First-principles data

monoclinic Zr3Rh4As4 [Pm, monoclinic] by DFT-r2SCAN → volume per atom 17.5 Å³ per atom
orthorhombic K3Au5Tl [Imma, orthorhombic] by DFT-r2SCAN → E_form -0.34 eV per atom
tetragonal Ti2AgAl [P4/mmm, tetragonal] by DFT-r2SCAN → mean Ti spin magnetic moment including the spin polarization it induces 0.94 μ_B
CsTl2ZnF5 [I4/mcm] by r2SCAN shifted to the HSE06 gap → n(E ⊥ c) at 589 nm 1.80, refractive index at 589 nm for light polarized along c 1.77
Ta3V3Rh2 [R32] by DFT-r2SCAN → L* (CIELAB colour) 87, CIELAB a* -2, yellowness (b*) 5, C* value in CIELAB color space 6
HoPdSn [Pnma] by DFT-r2SCAN → ε2^inter(0.5 eV) 32, ε2^inter(0.75 eV) 18, ε2^inter(1 eV) 18, ε2^inter(1.25 eV) 19, ε2^inter(1.5 eV) 17, ε2^inter(2 eV) 13
orthorhombic Sc5Rh2 [Ibam, orthorhombic] by DFT-r2SCAN → avg. Bader charge (Sc) 1.32 e, avg. Bader charge (Rh) -3.29 e
ThPt [Cmcm] by DFT-r2SCAN → DOS at EF 0.61 per eV per atom
SrAu4Al8Si [P4mm] by DFT-r2SCAN → ε1 at 633 nm -0.59, optical dielectric constant (imaginary part, 633 nm) 6.3
trigonal CaLaNi2As2 [P-3m1, trigonal] by DFT-r2SCAN → ε2^inter(3 eV) 7.9, ε2^inter(5 eV) 6.7
orthorhombic NH4I3 [Pnma, orthorhombic] by r2SCAN+rVV10 → electron m* (∥ a) 1.1 m₀, me*[001] 1.6 m₀, electron effective mass along [010] 4.7 m₀
tetragonal ordered LiMg0.25Cd0.75 [P-4m2, tetragonal] by DFT-r2SCAN → λ at the reflectance dip 510 nm, R at the reflectance dip 15 %